First-principles data

Compound	Symmetry	Case	Method	Result
AuFePd₆	P4/mmm, no. 123	+1.5% biaxial strain in the (110) plane, other dimensions held	DFT (PBEsol)	D(E) averaged from about 0.2 eV below to about 0.2 eV above EF 1.028 states/eV per atom; electron spin polarization in an energy window around EF -28.58 %; largest atomic spin magnetic moment 3.385 μ_B
black As	-	+1.5% uniaxial strain along [001]	DFT (LDA)	D(E) averaged from about 0.2 eV below to about 0.2 eV above EF 0.096 states/eV per atom; strain energy Es 0.475 meV atom⁻¹; uniaxial stress (tension positive) 0.486 GPa
MnPb	P2₁3, no. 198	-	DFT (PBE)	D(E) averaged from about 0.2 eV below to about 0.2 eV above EF 0.918 states/eV per atom; electron spin polarization in an energy window around EF -45.57 %; largest atomic spin magnetic moment 3.300 μ_B
1T-VTe2	P-3m1	-	PBE+D3(BJ)	D(E) averaged from about 0.2 eV below to about 0.2 eV above EF 0.671 states/eV per atom; avg. Fermi velocity vF 3.225 10⁵ m/s; electron spin polarization in an energy window around EF 4.02 %; largest atomic spin magnetic moment 0.770 μ_B; isotropically averaged Drude plasma energy 3.065 eV; in-plane Drude plasma frequency 3.488 eV
Al₂PtRh	P4/mmm, no. 123	-2.25% biaxial strain in the (001) plane	PW91	D(E) averaged from about 0.2 eV below to about 0.2 eV above EF 0.553 states/eV per atom; avg. Fermi velocity vF 4.648 10⁵ m/s; strain energy Es 9.469 meV atom⁻¹; average of the two in-plane principal stresses (tension taken as positive) -0.725 GPa
B₄NPSb₂	R3m, no. 160	-	optB88-vdW	D(E) averaged from about 0.2 eV below to about 0.2 eV above EF 0.098 states/eV per atom
Au₂C₂Mg	P3̄m1, no. 164	-	revPBE	D(E) averaged from about 0.2 eV below to about 0.2 eV above EF 0.560 states/eV per atom
CNNbV	P3m1, no. 156	+3% biaxial strain in the (0001) plane, other dimensions held	DFT (r2SCAN)	D(E) averaged from about 0.2 eV below to about 0.2 eV above EF 0.592 states/eV per atom; avg. Fermi velocity vF 3.328 10⁵ m/s; strain energy Es 39.20 meV atom⁻¹; average of the two in-plane principal stresses (tension taken as positive) 19.95 GPa